We ran r2SCAN+rVV10//rev-vdW-DF2 on splitting of chemisorbed Al(C₂H₅)F₂ into adsorbed Al(C₂H₅)F and a fluorine adatom on Al-terminated NiAl(100) (remark: this method puts whole depositions too far uphill) and found that its reaction energy for separately adsorbed reactants and products is 0.17 eV.